Calculated properties

DFT (PBEsol) run on wurtzite InN [P6_3mc], manganese replacing indium, 12.5% Mn-doped (remark: doubtful: the moment doesn't fit the electron count, so bands are partly filled on this k-mesh) finished: total magnetic moment per cell = 3.792 μB, largest local spin magnetic moment μ_spin = 3.020 μB
DFT (PBEsol) run on ScPdNi2 [P4/mmm], neutral Pd vacancy, 32-atom cell (remark: doubtful) finished: total magnetic moment per cell = 2.333 μB
r2SCAN meta-GGA run on Sn6SiO8 [F-43m], Bi substituting for Si, 1 in 4 (remark: doubtful) finished: total magnetic moment per cell = 1 μB
BLYP run on Co4NiCu [R3], aluminum replacing cobalt (next to 6 Co, 3 Cu and 3 Ni), substituted fraction x = 1/16 (remark: doubtful) finished: total magnetic moment per cell = 25.32 μB
DFT-LDA run on Ga8TeSe7 [P1], P substituting for Se (site 3 of 7), 1 in 14 (remark: doubtful) finished: total magnetic moment per cell = 0.000 μB, largest local spin magnetic moment μ_spin = 0.000 μB
r²SCAN+rVV10 run on Sc2MnS4 [C2/m], gold replacing manganese, substituted fraction x = 1/4 finished: total magnetic moment per cell = 4.026 μB, largest local spin magnetic moment μ_spin = 4.400 μB
DFT (PBEsol) run on Hf4CrN3 [P6_3/mmc], carbon replacing nitrogen (site 2 of 2), 16.7% C-doped (remark: doubtful) finished: total magnetic moment per cell = 4.148 μB
r²SCAN+rVV10 run on NaHCN2 [Pbcm], neutral N vacancy (3-fold site), 40-atom cell finished: total magnetic moment per cell = 1 μB, largest local spin magnetic moment μ_spin = 0.187 μB
DFT (PBEsol) run on Lu2O2Se [P6_3/mmc], neutral interstitial lutetium, calculated in a cell of 30 atoms (remark: doubtful: the moment doesn't fit the electron count, so bands are partly filled on this k-mesh) finished: total magnetic moment per cell = 0.633 μB, largest local spin magnetic moment μ_spin = 0.016 μB
HLE17 run on Ag2Al2S3Se [C2], P substituting for S (site 1 of 2), 1 in 12 finished: total magnetic moment per cell = 0.996 μB, largest local spin magnetic moment μ_spin = 0.336 μB
DFT (PBEsol) run on CrRh3 [Pm-3m], iron replacing rhodium, substituted fraction x = 1/24 (remark: doubtful: two programs disagree under PBEsol) finished: total magnetic moment per cell = 8.016 μB, largest local spin magnetic moment μ_spin = 2.260 μB
mTASK run on InNbO4 [P2/c], Re substituting for Nb, 1 in 4 finished: total magnetic moment per cell = 2 μB, largest local spin magnetic moment μ_spin = 1.796 μB
r²SCAN+rVV10 run on CuMoO4-III, cobalt replacing molybdenum, substituted fraction x = 1/4 (remark: not the ground state; doubtful: the run may have ended in a false, metastable or unconverged electronic or spin state) finished: total magnetic moment per cell = 7 μB, largest local spin magnetic moment μ_spin = 1.272 μB
DFT (PBEsol) run on InGeS3, zinc replacing indium in a sheet, substituted fraction x = 1/8 finished: total magnetic moment per cell = 0.985 μB, largest local spin magnetic moment μ_spin = 0.046 μB
N12 run on H-type La2Si2O7, neutral missing lanthanum atom (site 1 of 4), calculated in a cell of 44 atoms finished: total magnetic moment per cell = 2.998 μB, largest local spin magnetic moment μ_spin = 0.573 μB
r²SCAN+D3(BJ)-ATM run on HfZrS4 [C2/c], neutral Zr vacancy, 36-atom cell (remark: doubtful: the moment doesn't fit the electron count, so bands are partly filled on this k-mesh) finished: total magnetic moment per cell = 1.006 μB, largest local spin magnetic moment μ_spin = 0.317 μB
HSE06 hybrid DFT run on TiCrN2 [P-3m1], vanadium replacing chromium (site 2 of 2), substituted fraction x = 1/12 (remark: not the ground state; doubtful) finished: total magnetic moment per cell = 27.8 μB, largest local spin magnetic moment μ_spin = 2.816 μB
DFT (PBEsol) run on LiBrF4 [I-4], neutral interstitial bromine, calculated in a cell of 48 atoms (remark: doubtful) finished: total magnetic moment per cell = 0.333 μB, largest local spin magnetic moment μ_spin = 0.175 μB
r2SCAN meta-GGA run on BeO [F-43m], N substituting for O, 1 in 27 finished: total magnetic moment per cell = 1 μB, largest local spin magnetic moment μ_spin = 0.485 μB
DFT (PBEsol) run on bridgmanite (MgSiO3), chromium replacing magnesium, substituted fraction x = 1/8 finished: total magnetic moment per cell = 4 μB, largest local spin magnetic moment μ_spin = 3.610 μB
DFT (PBEsol) run on trigonal GeSb4Te7, palladium replacing antimony (site 2 of 2), substituted fraction x = 1/16 (remark: doubtful) finished: total magnetic moment per cell = 0.000 μB, largest local spin magnetic moment μ_spin = 0.000 μB
DFT-LDA run on InAl3P2As2 [Cm], oxygen replacing phosphorus (next to 3 Al and 1 In), substituted fraction x = 1/8 (remark: doubtful: the moment doesn't fit the electron count, so bands are partly filled on this k-mesh) finished: total magnetic moment per cell = 0.747 μB, largest local spin magnetic moment μ_spin = 0.369 μB
r2SCAN meta-GGA run on Na5Co2S4Br [I4mm], neutral missing cobalt atom, calculated in a cell of 36 atoms finished: total magnetic moment per cell = 5 μB, largest local spin magnetic moment μ_spin = 2.582 μB
HSE06 hybrid DFT run on 1T-HfTe2, iron replacing hafnium, substituted fraction x = 1/9 finished: total magnetic moment per cell = 5.13 μB, largest local spin magnetic moment μ_spin = 3.728 μB